{"formula": "Y-Au-Ga compound YAuGa", "sg": "P-6m2", "xc": "r²SCAN", "interband ε2 averaged over 800–2500 nm": 30}
{"formula": "Sr-Zn-Al compound SrZn2Al5", "sg": "Immm", "xc": "r²SCAN", "interband ε2 averaged over 800–2500 nm": 54}
{"formula": "Ti-Ir-Pd compound TiIr2Pd", "sg": "P4/mmm", "xc": "r²SCAN", "interband ε2 averaged over 800–2500 nm": 31}
{"formula": "Cu5AgAu2", "sg": "Pbam", "xc": "r²SCAN", "interband ε2 averaged over 800–2500 nm": 19}
{"formula": "Sc4SbAsTe2", "sg": "P2/m", "xc": "r²SCAN", "interband ε2 averaged over 800–2500 nm": 7.5}
{"formula": "Ba-In-Al-Sn compound Ba2In3Al4Sn", "sg": "P-4m2", "xc": "r²SCAN", "interband ε2 averaged over 800–2500 nm": 25}
{"formula": "Ni-Ir-Pt compound NiIr2Pt", "sg": "I-4m2", "xc": "r²SCAN", "interband ε2 averaged over 800–2500 nm": 86}
{"formula": "RuOF", "sg": "P21/c", "xc": "r²SCAN", "interband ε2 averaged over 800–2500 nm": 18}
{"formula": "ordered Sr0.5Ca0.5Pt", "sg": "P-6m2", "xc": "r²SCAN", "interband ε2 averaged over 800–2500 nm": 8.0}
{"formula": "LaZnSn2", "sg": "P4/nmm", "xc": "r²SCAN", "interband ε2 averaged over 800–2500 nm": 24}
{"formula": "LaHfCuAs3", "sg": "P21/m", "xc": "r²SCAN", "interband ε2 averaged over 800–2500 nm": 17}
{"formula": "Pd-Cu-Al compound Pd4CuAl", "sg": "Cmmm", "xc": "r²SCAN", "interband ε2 averaged over 800–2500 nm": 29}
{"formula": "Sc-Zr-Ga compound Sc2ZrGa6", "sg": "P6/mmm", "xc": "r²SCAN", "interband ε2 averaged over 800–2500 nm": 29}
{"formula": "Ba2Ir2Ga2B", "sg": "C2/m", "xc": "r²SCAN", "interband ε2 averaged over 800–2500 nm": 16}
{"formula": "Ta-W compound TaW3", "sg": "Immm", "xc": "r²SCAN", "interband ε2 averaged over 800–2500 nm": 33}
{"formula": "Ta-Rh-Pd compound TaRhPd", "sg": "Cmcm", "xc": "r²SCAN", "interband ε2 averaged over 800–2500 nm": 25}
{"formula": "YLaSbTe", "sg": "R3m", "xc": "r²SCAN+rVV10", "interband ε2 averaged over 800–2500 nm": 0.99}
{"formula": "Ta-Ni-Ga compound TaNi4Ga", "sg": "C2/m", "xc": "r²SCAN", "interband ε2 averaged over 800–2500 nm": 43}
{"formula": "Rh-Zn-Sn compound Rh2ZnSn", "sg": "P4/mmm", "xc": "r²SCAN", "interband ε2 averaged over 800–2500 nm": 22}
{"formula": "strontium gallium germanide (Sr2GaGe)", "sg": "P21/m", "xc": "r²SCAN", "interband ε2 averaged over 800–2500 nm": 8.5}
{"formula": "Sc4GeSe2S", "sg": "P2/m", "xc": "r²SCAN", "interband ε2 averaged over 800–2500 nm": 8.7}
{"formula": "Hf-Ag-In compound HfAgIn", "sg": "Pmmn", "xc": "r²SCAN", "interband ε2 averaged over 800–2500 nm": 26}
{"formula": "Zr-Zn-Ga compound Zr2ZnGa2", "sg": "C2/m", "xc": "r²SCAN", "interband ε2 averaged over 800–2500 nm": 32}
{"formula": "calcium nickel copper carbide (Ca4Ni2CuC5)", "sg": "C2/m", "xc": "r²SCAN", "interband ε2 averaged over 800–2500 nm": 9.0}